Computed values

## Cu diffusion along the coincidence interface of Ru(0001) with TiN(001), matched at 16:11 surface cells, rotated by 4.3°, TiN strained by 3.1% and -0.2%
RPBE results
remark: the same calculation in r2SCAN missed its lab check; an idealized interface
activation energy including any defect formation (along [2-1-10]): 3.02 eV
activation energy including any defect formation (along [01-10]): 3.02 eV
activation energy in the easiest direction minus the bulk's: -1.41 eV
activation energy in the easiest direction minus the bulk's, plus the segregation energy: -2.63 eV

## boundary diffusion of Mg along the commensurate (coincidence) Cu(111)/3C-SiC(111) interface, Si termination, matched at 13:9 surface cells, rotated by 13.9°, SiC strained by -1.4% and -1.4%
RPBE results
remark: the same calculation in r2SCAN missed its lab check; an idealized interface
activation energy including any defect formation (along [-101]): 1.44 eV
activation energy including any defect formation (along [1-21]): 1.44 eV
activation energy in the easiest direction minus the bulk's: -0.11 eV
activation energy in the easiest direction minus the bulk's, plus the segregation energy: -0.35 eV

## W diffusion along the Σ5 (001) twist grain boundary in bcc Mo
r2SCAN results
remark: this method missed its lab check
activation energy including any defect formation (along [310]): 2.60 eV
activation energy including any defect formation (along [-130]): 2.60 eV
activation energy in the easiest direction minus the bulk's: -2.12 eV
activation energy in the easiest direction minus the bulk's, plus the segregation energy: -2.09 eV

## diffusion of Mg within the plane of the Σ3 (111)/[1-10] symmetric tilt GB of FCC Cu
r2SCAN results
remark: this method missed its lab check
activation energy including any defect formation (along [1-10]): 1.76 eV
activation energy including any defect formation (along [11-2]): 1.76 eV
activation energy in the easiest direction minus the bulk's: -0.03 eV
activation energy in the easiest direction minus the bulk's, plus the segregation energy: -0.03 eV

## Mo diffusion along the (21-31) twin boundary in hcp Ru
RPBE results
remark: the same calculation in r2SCAN missed its lab check
activation energy including any defect formation (along [-12-1-3]): 2.79 eV
activation energy including any defect formation (in the plane, perpendicular to [-12-1-3]): 3.12 eV
activation energy in the easiest direction minus the bulk's: -2.11 eV
activation energy in the easiest direction minus the bulk's, plus the segregation energy: -2.38 eV

## Ag diffusion in fcc Rh (bulk)
PBEsol results
remark: the same calculation in r2SCAN missed its lab check
activation energy including any defect formation: 3.82 eV

## diffusion of Sc along the coincidence interface between Rh(111) and Ti-terminated TiN(111), matched at 16:13 surface cells, rotated by 13.9°, TiN strained by -0.4% and -0.4%
r2SCAN results
remark: this method missed its lab check; an idealized interface; metastable, as the host can rebuild around the defect
activation energy including any defect formation (along [-101]): 3.14 eV
activation energy including any defect formation (along [1-21]): 3.14 eV
activation energy in the easiest direction minus the bulk's: -0.37 eV
activation energy in the easiest direction minus the bulk's, plus the segregation energy: -0.37 eV

## diffusion of S along the Σ9 (114)[1-10] symmetric tilt grain boundary of fcc Ir
RPBE results
remark: the same calculation in r2SCAN missed its lab check
activation energy including any defect formation (along [1-10]): 0.80 eV
activation energy including any defect formation (along [22-1]): 2.71 eV
activation energy in the easiest direction minus the bulk's: -1.82 eV
activation energy in the easiest direction minus the bulk's, plus the segregation energy: -3.31 eV

## Zr diffusion along the coincidence interface of Cu(001) with TiN(001), matched at 13:9 surface cells, rotated by 33.7°, TiN strained by 1.5% and 1.5%
r2SCAN results
remark: this method missed its lab check; an idealized interface
activation energy including any defect formation (along [110]): 1.77 eV
activation energy including any defect formation (along [-110]): 1.77 eV

## Se diffusion along the Rh(111)/Al-terminated α-Al2O3(0001) coincidence interface, matched at 3:1 surface cells, rotated by 30°, Al2O3 strained by -2.2% and -2.2%
r2SCAN results
remark: this method missed its lab check; an idealized interface; the cell's two interfaces act on each other across the thin layer
activation energy including any defect formation (along [-101]): 1.81 eV
activation energy including any defect formation (along [1-21]): 1.81 eV
activation energy in the easiest direction minus the bulk's: -0.81 eV
activation energy in the easiest direction minus the bulk's, plus the segregation energy: -1.75 eV

## H diffusion along the coincidence interface of Ir(111) with TiN(001), matched at 16:11 surface cells, rotated by 4.3°, TiN strained by 3.6% and 0.3%
r2SCAN results
remark: this method missed its lab check; an idealized interface
activation energy including any defect formation (along [-101]): 0.32 eV
activation energy including any defect formation (along [1-21]): 0.32 eV
activation energy in the easiest direction minus the bulk's: 0.02 eV
activation energy in the easiest direction minus the bulk's, plus the segregation energy: -0.81 eV

## O diffusion along the Σ9 (114)[1-10] symmetric tilt grain boundary in bcc Nb
r2SCAN results
remark: this method missed its lab check
activation energy including any defect formation (along [1-10]): 1.08 eV
activation energy including any defect formation (along [22-1]): 1.17 eV
activation energy in the easiest direction minus the bulk's: -0.02 eV
activation energy in the easiest direction minus the bulk's, plus the segregation energy: 0.11 eV

## O diffusion along the coincidence interface of Al(111) with Ti-terminated TiN(111), matched at 13:12 surface cells, rotated by 16.1°, TiN strained by -1.7% and -1.7%
RPBE results
remark: the same calculation in r2SCAN missed its lab check; an idealized interface
activation energy including any defect formation (along [-101]): 0.95 eV
activation energy including any defect formation (along [1-21]): 0.95 eV
activation energy in the easiest direction minus the bulk's: -0.06 eV
activation energy in the easiest direction minus the bulk's, plus the segregation energy: -0.47 eV